Calculated properties

Q: What does an optimally tuned hybrid (PBE-based) give for geikielite (MgTiO$_3$) [#148]?
A: The calculated difference between the minimum direct gap and the fundamental gap with the optimally tuned hybrid functional is 0.02 eV, the tuned short-range exact-exchange mixing parameter is 25.3 % and the spread of the Wannier function used for tuning is 1.00 Å².

Task: estimate the an optimally tuned hybrid (PBE-based, with a spin-orbit correction) result for Ca4SeS3 [P2/c].
Answer: calculated difference between the minimum direct gap and the fundamental gap with the optimally tuned hybrid functional 0.00 eV

Task: estimate the an optimally tuned hybrid (PBE-based, with a spin-orbit correction) result for Cu$_3$PSeS$_3$ [#31].
Answer: calculated difference between the minimum direct gap and the fundamental gap with the optimally tuned hybrid functional 0.09 eV

Q: What does an optimally tuned hybrid (PBE-based, with a spin-orbit correction) give for PbZrO3 [R3c]?
A: The calculated difference between the minimum direct gap and the fundamental gap with the optimally tuned hybrid functional is 0.00 eV.

Q: What does an optimally tuned hybrid (PBE-based, with a spin-orbit correction) give for monoclinic AuCl3K [C2/m]?
A: The calculated difference between the minimum direct gap and the fundamental gap with the optimally tuned hybrid functional is 0.04 eV.

Task: estimate the an optimally tuned hybrid (PBE-based, with a spin-orbit correction) result for K2NiF4-type Ba$_2$PbO$_4$.
Answer: calculated difference between the minimum direct gap and the fundamental gap with the optimally tuned hybrid functional 0.63 eV

Q: What does an optimally tuned hybrid (PBE-based) give for K2PH2 [Imm2]?
A: The calculated difference between the minimum direct gap and the fundamental gap with the optimally tuned hybrid functional is 0.00 eV, the tuned short-range exact-exchange mixing parameter is 35.1 % and the spread of the Wannier function used for tuning is 3.34 Å².

Q: What does an optimally tuned hybrid (PBE-based, with a spin-orbit correction) give for ScHf$_2$TiN$_5$ [#8]?
A: The calculated difference between the minimum direct gap and the fundamental gap with the optimally tuned hybrid functional is 0.19 eV.

Q: What does an optimally tuned hybrid (PBE-based, with a spin-orbit correction) give for TaO$_2$Cl [#63]?
A: The calculated difference between the minimum direct gap and the fundamental gap with the optimally tuned hybrid functional is 0.15 eV.

Task: estimate the an optimally tuned hybrid (PBE-based, with a spin-orbit correction) result for Rb$_2$O [#62].
Answer: calculated difference between the minimum direct gap and the fundamental gap with the optimally tuned hybrid functional 0.00 eV

Q: What does an optimally tuned hybrid (PBE-based) give for α-MgH$_2$ [#136]?
A: The calculated difference between the minimum direct gap and the fundamental gap with the optimally tuned hybrid functional is 1.00 eV, the tuned short-range exact-exchange mixing parameter is 45.3 % and the spread of the Wannier function used for tuning is 1.21 Å².

Q: What does an optimally tuned hybrid (PBE-based, with a spin-orbit correction) give for Cs2PbTa2O7 [Fmm2]?
A: The calculated difference between the minimum direct gap and the fundamental gap with the optimally tuned hybrid functional is 0.62 eV.

Task: estimate the an optimally tuned hybrid (PBE-based) result for CaCO$_3$ [#63].
Answer: calculated difference between the minimum direct gap and the fundamental gap with the optimally tuned hybrid functional 0.24 eV, tuned short-range exact-exchange mixing parameter 36.6 % and spread of the Wannier function used for tuning 1.49 Å²

Q: What does an optimally tuned hybrid (PBE-based, with a spin-orbit correction) give for Hg$_2$SiO$_4$ [#86]?
A: The calculated difference between the minimum direct gap and the fundamental gap with the optimally tuned hybrid functional is 0.20 eV.

Task: estimate the an optimally tuned hybrid (PBE-based, with a spin-orbit correction) result for tetragonal CsAuBr3 perovskite [I4/mmm].
Answer: calculated difference between the minimum direct gap and the fundamental gap with the optimally tuned hybrid functional 0.03 eV

Q: What does an optimally tuned hybrid (PBE-based, with a spin-orbit correction) give for MgAl$_2$GeO$_6$ [#146]?
A: The calculated difference between the minimum direct gap and the fundamental gap with the optimally tuned hybrid functional is 0.03 eV.

Q: What does an optimally tuned hybrid (PBE-based, with a spin-orbit correction) give for Na$_5$TlS$_4$ [#31]?
A: The calculated difference between the minimum direct gap and the fundamental gap with the optimally tuned hybrid functional is 0.00 eV.

Q: What does an optimally tuned hybrid (PBE-based) give for rock salt NaF?
A: The calculated difference between the minimum direct gap and the fundamental gap with the optimally tuned hybrid functional is 0.00 eV, the tuned short-range exact-exchange mixing parameter is 47.9 % and the spread of the Wannier function used for tuning is 0.59 Å².

Q: What does an optimally tuned hybrid (PBE-based, with a spin-orbit correction) give for K$_2$CuNbSe$_4$ [#70]?
A: The calculated difference between the minimum direct gap and the fundamental gap with the optimally tuned hybrid functional is 0.19 eV.

Q: What does an optimally tuned hybrid (PBE-based) give for BPS$_4$ [#82]?
A: The calculated difference between the minimum direct gap and the fundamental gap with the optimally tuned hybrid functional is 0.00 eV, the tuned short-range exact-exchange mixing parameter is 27.9 % and the spread of the Wannier function used for tuning is 2.08 Å².

Q: What does an optimally tuned hybrid (PBE-based, with a spin-orbit correction) give for MgI$_2$ [#166]?
A: The calculated difference between the minimum direct gap and the fundamental gap with the optimally tuned hybrid functional is 0.48 eV.

Task: estimate the an optimally tuned hybrid (PBE-based) result for kalsilite (KAlSiO4) [P63].
Answer: calculated difference between the minimum direct gap and the fundamental gap with the optimally tuned hybrid functional 0.09 eV, tuned short-range exact-exchange mixing parameter 38.0 % and spread of the Wannier function used for tuning 1.45 Å²

Q: What does an optimally tuned hybrid (PBE-based, with a spin-orbit correction) give for CdS$_2$O$_7$ [#14]?
A: The calculated difference between the minimum direct gap and the fundamental gap with the optimally tuned hybrid functional is 0.00 eV.

Q: What does an optimally tuned hybrid (PBE-based, with a spin-orbit correction) give for RbAgS [P-6m2]?
A: The calculated difference between the minimum direct gap and the fundamental gap with the optimally tuned hybrid functional is 0.12 eV.